| Crystal | Symmetry | Functional | Nearest neighbours (Hf–Bi) [Å] | Nearest neighbours (Cs–Bi) [Å] |
|---|---|---|---|---|
| Cs₂HfBi₂ intermetallic | Ibam | r2SCAN+rVV10 | 2.87 | 3.90 |